{"formula": "Rb2ZrSb2", "sg": "Ibam", "xc": "r2SCAN", "formation energy from the elements [eV/atom]": -0.7}
{"formula": "titanium palladium germanide Ti2Pd9Ge", "sg": "#123", "case": "Au_Pd center (site 3 of 4), substituted fraction x = 1/36", "xc": "PBEsol", "energy of substitution [eV]": 0.4}
{"formula": "Ba4SbBr5", "sg": "#12", "xc": "PBEsol", "average volume per atom [Å³/atom]": 39}
{"formula": "Mg-Zr-Ru-Rh compound MgZrRuRh", "sg": "#99", "case": "Ru_Mg[0] center, relative to the pure elements, supercell of 32 atoms", "xc": "HSE06", "remark": "doubtful: it includes the strain energy of another functional's geometry", "formation energy E_f [eV]": 2.0}
{"formula": "Ta4Nb4AsP7", "sg": "#8", "xc": "WC", "density of electronic states g(E) within roughly 0.4 eV on either side of the Fermi level [states/eV per atom]": 0.226}
{"formula": "Y6In2NO", "sg": "#225", "xc": "HSE06", "density of electronic states g(E) within roughly 0.4 eV on either side of the Fermi level [states/eV per atom]": 0.404, "VRH shear modulus G [GPa]": 64.11, "modulus of elasticity (Hill average) [GPa]": 155.1, "elastic modulus C11 [GPa]": 172.1, "elastic modulus C12 [GPa]": 47.28, "elastic modulus C44 [GPa]": 65.25}
{"formula": "TaMo3", "sg": "P4/mmm", "case": "neutral Ta-on-Mo antisite (site 2 of 4), 32-atom cell, Mo-rich", "xc": "MACE-MPA-0 (machine-learned potential)", "formation energy E_f [eV]": 0.0}
{"formula": "YTi2Co3", "sg": "P4/mmm", "case": "(110) surface, 10.5 Å film", "xc": "r2SCAN", "density of electronic states g(E) within roughly 0.2 eV on either side of the Fermi level [states/eV per atom]": 0.899}